{"formula": "Ir", "sg": "#225", "case": "(111) cleavage through a layer of substitutional As on Ir sites, 1 As per 4 primitive in-plane unit cells (planar density 3.91 × 10¹⁴ cm⁻²), electrically neutral cell, fracture plane between layers initially 2.22 Å apart", "xc": "DFT (r2SCAN)", "remark": "not checked against measurements", "change in rigid work of separation per As atom relative to the pure crystal [eV]": -1.48, "maximum traction under rigid separation [GPa]": 33.5, "relative change in peak traction with respect to the pure crystal [%]": -21.2}
{"formula": "CoSi2", "sg": "Fm-3m", "case": "cleavage through a sheet of As on Si sites in the (111) plane, fluorite-type structure, 2.05 As per nm² or 1 per 4 primitive cells of the plane, neutral cell, cut between atomic planes 1.53 Å apart, with Si outermost on both sides", "xc": "RPBE on rescaled r2SCAN geometries", "remark": "not checked against measurements", "change in rigid work of separation per As atom relative to the pure crystal [eV]": -1.36, "ideal cleavage strength (rigid separation, estimated at the opening where the r2SCAN stress peaks) [GPa]": 22.2, "relative change in maximum cleavage stress with respect to the pristine crystal, estimated at the separation where the r²SCAN traction peaks [%]": -11.9}